formula; symmetry; system; theory; remark; result
In2BiS4; Imma; holes; r2SCAN+SOC; The undoped crystal's own electrons and holes change the coefficient by 10 μV/K or more up to 10²¹ per cm³ at 300 K, up to 10²¹ at 600 K and up to 10²¹ at 900 K, and the second set's often at heavier doping and lower temperature too. Those values, of which some even have their sign reversed, hang on the overlap, and on giving electrons and holes the same relaxation time. r2SCAN can close a real gap. HSE06 gives these bands no gap; "Seebeck coefficient S at room temperature and doping concentration 1e+18 cm⁻³ -3 μV/K; Seebeck coefficient S at room temperature and doping concentration 1e+19 cm⁻³ -3 μV/K; Seebeck coefficient S at room temperature and doping concentration 1e+20 cm⁻³ -3 μV/K; Seebeck coefficient S at room temperature and doping concentration 1e+21 cm⁻³ -6 μV/K"
B2 AlRh; Pm-3m; holes; r2SCAN+SOC; The undoped crystal's own electrons and holes change the coefficient by 10 μV/K or more up to 10²¹ per cm³ at 300 K, up to 10²¹ at 600 K and up to 10²¹ at 900 K, and the second set's often at heavier doping and lower temperature too. Those values, of which some even have their sign reversed, hang on the overlap, and on giving electrons and holes the same relaxation time. HSE06 gives these bands no gap; "Seebeck coefficient S at room temperature and doping concentration 1e+18 cm⁻³ -3 μV/K; Seebeck coefficient S at room temperature and doping concentration 1e+19 cm⁻³ -3 μV/K; Seebeck coefficient S at room temperature and doping concentration 1e+20 cm⁻³ -3 μV/K; Seebeck coefficient S at room temperature and doping concentration 1e+21 cm⁻³ -3 μV/K"
zincblende MgSe; -; holes; r2SCAN+SOC; -; "Seebeck coefficient S at room temperature and doping concentration 1e+18 cm⁻³ 607 μV/K; Seebeck coefficient S at room temperature and doping concentration 1e+19 cm⁻³ 410 μV/K; Seebeck coefficient S at room temperature and doping concentration 1e+20 cm⁻³ 221 μV/K; Seebeck coefficient S at room temperature and doping concentration 1e+21 cm⁻³ 84 μV/K"
MgCd4Se5; I-4; electrons; HSE06+SOC; -; "Seebeck coefficient S at room temperature and doping concentration 1e+18 cm⁻³ -244 μV/K; Seebeck coefficient S at room temperature and doping concentration 1e+19 cm⁻³ -88 μV/K; Seebeck coefficient S at room temperature and doping concentration 1e+20 cm⁻³ -23 μV/K"
C2H3CuN4; P21/c; CB electrons; r2SCAN+SOC; -; "Seebeck coefficient S at room temperature and doping concentration 1e+18 cm⁻³ -615 μV/K; Seebeck coefficient S at room temperature and doping concentration 1e+19 cm⁻³ -417 μV/K; Seebeck coefficient S at room temperature and doping concentration 1e+20 cm⁻³ -224 μV/K; Seebeck coefficient S at room temperature and doping concentration 1e+21 cm⁻³ -56 μV/K"
orthorhombic MgLiN; -; holes; HSE06+SOC; -; "Seebeck coefficient S at room temperature and doping concentration 1e+18 cm⁻³ 665 μV/K; Seebeck coefficient S at room temperature and doping concentration 1e+19 cm⁻³ 469 μV/K; Seebeck coefficient S at room temperature and doping concentration 1e+20 cm⁻³ 283 μV/K; Seebeck coefficient S at room temperature and doping concentration 1e+21 cm⁻³ 137 μV/K"
ZnKPO4; Pna21; CB electrons; HSE06+SOC; -; "Seebeck coefficient S at room temperature and doping concentration 1e+18 cm⁻³ -402 μV/K; Seebeck coefficient S at room temperature and doping concentration 1e+19 cm⁻³ -212 μV/K; Seebeck coefficient S at room temperature and doping concentration 1e+20 cm⁻³ -68 μV/K"
PbCl2-type ThS2; Pnma; holes; HSE06+SOC; -; "Seebeck coefficient S at room temperature and doping concentration 1e+18 cm⁻³ 439 μV/K; Seebeck coefficient S at room temperature and doping concentration 1e+19 cm⁻³ 254 μV/K; Seebeck coefficient S at room temperature and doping concentration 1e+20 cm⁻³ 130 μV/K; Seebeck coefficient S at room temperature and doping concentration 1e+21 cm⁻³ 62 μV/K"
BaAl2GeS6; P1; electrons; HSE06+SOC; -; "Seebeck coefficient S at room temperature and doping concentration 1e+18 cm⁻³ -618 μV/K; Seebeck coefficient S at room temperature and doping concentration 1e+19 cm⁻³ -422 μV/K; Seebeck coefficient S at room temperature and doping concentration 1e+20 cm⁻³ -237 μV/K; Seebeck coefficient S at room temperature and doping concentration 1e+21 cm⁻³ -78 μV/K"
Sc4GeTe4; C2/m; holes; HSE06+SOC; -; "Seebeck coefficient S at room temperature and doping concentration 1e+18 cm⁻³ -21 μV/K; Seebeck coefficient S at room temperature and doping concentration 1e+19 cm⁻³ -20 μV/K; Seebeck coefficient S at room temperature and doping concentration 1e+20 cm⁻³ -10 μV/K; Seebeck coefficient S at room temperature and doping concentration 1e+21 cm⁻³ 12 μV/K"
AlNb4C3; P63/mmc; CB electrons; r2SCAN+SOC; The undoped crystal's own electrons and holes change the coefficient by 10 μV/K or more up to 10²⁰ per cm³ at 300 K, up to 10²¹ at 600 K and up to 10²¹ at 900 K, and the second set's often at heavier doping and lower temperature too. Those values hang on the overlap, and on giving electrons and holes the same relaxation time. r2SCAN can close a real gap. HSE06 gives these bands no gap; "Seebeck coefficient S at room temperature and doping concentration 1e+18 cm⁻³ -13 μV/K; Seebeck coefficient S at room temperature and doping concentration 1e+19 cm⁻³ -13 μV/K; Seebeck coefficient S at room temperature and doping concentration 1e+20 cm⁻³ -13 μV/K; Seebeck coefficient S at room temperature and doping concentration 1e+21 cm⁻³ -13 μV/K"
ZrBeSi; P63/mmc; holes; r2SCAN+SOC; The undoped crystal's own electrons and holes change the coefficient by 10 μV/K or more up to 10²¹ per cm³ at 300 K, up to 10²¹ at 600 K and up to 10²¹ at 900 K, and the second set's often at heavier doping and lower temperature too. Those values, of which some even have their sign reversed, hang on the overlap, and on giving electrons and holes the same relaxation time. HSE06 gives these bands no gap; "Seebeck coefficient S at room temperature and doping concentration 1e+18 cm⁻³ -15 μV/K; Seebeck coefficient S at room temperature and doping concentration 1e+19 cm⁻³ -15 μV/K; Seebeck coefficient S at room temperature and doping concentration 1e+20 cm⁻³ -12 μV/K; Seebeck coefficient S at room temperature and doping concentration 1e+21 cm⁻³ 31 μV/K"
CuAlBr4; P-42c; electrons; r2SCAN+SOC; -; "Seebeck coefficient S at room temperature and doping concentration 1e+18 cm⁻³ -351 μV/K; Seebeck coefficient S at room temperature and doping concentration 1e+19 cm⁻³ -167 μV/K; Seebeck coefficient S at room temperature and doping concentration 1e+20 cm⁻³ -47 μV/K"
HfMo2O8; P-3m1; electrons; r2SCAN+SOC; -; "Seebeck coefficient S at room temperature and doping concentration 1e+18 cm⁻³ -549 μV/K; Seebeck coefficient S at room temperature and doping concentration 1e+19 cm⁻³ -353 μV/K; Seebeck coefficient S at room temperature and doping concentration 1e+20 cm⁻³ -176 μV/K; Seebeck coefficient S at room temperature and doping concentration 1e+21 cm⁻³ -65 μV/K"
T-NbYO4; -; CB electrons; HSE06+SOC; -; "Seebeck coefficient S at room temperature and doping concentration 1e+18 cm⁻³ -730 μV/K; Seebeck coefficient S at room temperature and doping concentration 1e+19 cm⁻³ -532 μV/K; Seebeck coefficient S at room temperature and doping concentration 1e+20 cm⁻³ -333 μV/K; Seebeck coefficient S at room temperature and doping concentration 1e+21 cm⁻³ -138 μV/K"
Mo3InSe3; P63/m; holes; HSE06+SOC; -; "Seebeck coefficient S at room temperature and doping concentration 1e+18 cm⁻³ 9 μV/K; Seebeck coefficient S at room temperature and doping concentration 1e+19 cm⁻³ 14 μV/K; Seebeck coefficient S at room temperature and doping concentration 1e+20 cm⁻³ 12 μV/K"
Au2PdF6; P-1; holes; HSE06+SOC; The holes are so heavy that they may hop rather than move in bands, which the calculation assumes; "Seebeck coefficient S at room temperature and doping concentration 1e+18 cm⁻³ 738 μV/K; Seebeck coefficient S at room temperature and doping concentration 1e+19 cm⁻³ 540 μV/K; Seebeck coefficient S at room temperature and doping concentration 1e+20 cm⁻³ 345 μV/K; Seebeck coefficient S at room temperature and doping concentration 1e+21 cm⁻³ 170 μV/K"
HfGe2O6; C2/c; CB electrons; r2SCAN+SOC; -; "Seebeck coefficient S at room temperature and doping concentration 1e+18 cm⁻³ -420 μV/K; Seebeck coefficient S at room temperature and doping concentration 1e+19 cm⁻³ -228 μV/K; Seebeck coefficient S at room temperature and doping concentration 1e+20 cm⁻³ -78 μV/K; Seebeck coefficient S at room temperature and doping concentration 1e+21 cm⁻³ -27 μV/K"
Bi2Se2S; Immm; holes; HSE06+SOC; -; "Seebeck coefficient S at room temperature and doping concentration 1e+18 cm⁻³ 255 μV/K; Seebeck coefficient S at room temperature and doping concentration 1e+19 cm⁻³ 192 μV/K; Seebeck coefficient S at room temperature and doping concentration 1e+20 cm⁻³ 112 μV/K; Seebeck coefficient S at room temperature and doping concentration 1e+21 cm⁻³ 39 μV/K"
Sr3ZnNb2O9; P-3m1; holes; r2SCAN+SOC; -; "Seebeck coefficient S at room temperature and doping concentration 1e+18 cm⁻³ 746 μV/K; Seebeck coefficient S at room temperature and doping concentration 1e+19 cm⁻³ 548 μV/K; Seebeck coefficient S at room temperature and doping concentration 1e+20 cm⁻³ 350 μV/K; Seebeck coefficient S at room temperature and doping concentration 1e+21 cm⁻³ 159 μV/K"
Sr3LaP3; P213; electrons; r2SCAN+SOC; -; "Seebeck coefficient S at room temperature and doping concentration 1e+18 cm⁻³ -575 μV/K; Seebeck coefficient S at room temperature and doping concentration 1e+19 cm⁻³ -379 μV/K; Seebeck coefficient S at room temperature and doping concentration 1e+20 cm⁻³ -197 μV/K; Seebeck coefficient S at room temperature and doping concentration 1e+21 cm⁻³ -91 μV/K"
Ba2Sc2B4O11; C2/c; CB electrons; HSE06+SOC; -; "Seebeck coefficient S at room temperature and doping concentration 1e+18 cm⁻³ -624 μV/K; Seebeck coefficient S at room temperature and doping concentration 1e+19 cm⁻³ -427 μV/K; Seebeck coefficient S at room temperature and doping concentration 1e+20 cm⁻³ -233 μV/K; Seebeck coefficient S at room temperature and doping concentration 1e+21 cm⁻³ -48 μV/K"
triclinic NbRbO3; -; holes; HSE06+SOC; -; "Seebeck coefficient S at room temperature and doping concentration 1e+18 cm⁻³ 692 μV/K; Seebeck coefficient S at room temperature and doping concentration 1e+19 cm⁻³ 493 μV/K; Seebeck coefficient S at room temperature and doping concentration 1e+20 cm⁻³ 294 μV/K; Seebeck coefficient S at room temperature and doping concentration 1e+21 cm⁻³ 89 μV/K"
CeLi2P2; P-3m1; holes; HSE06+SOC; -; "Seebeck coefficient S at room temperature and doping concentration 1e+18 cm⁻³ 591 μV/K; Seebeck coefficient S at room temperature and doping concentration 1e+19 cm⁻³ 394 μV/K; Seebeck coefficient S at room temperature and doping concentration 1e+20 cm⁻³ 211 μV/K; Seebeck coefficient S at room temperature and doping concentration 1e+21 cm⁻³ 106 μV/K"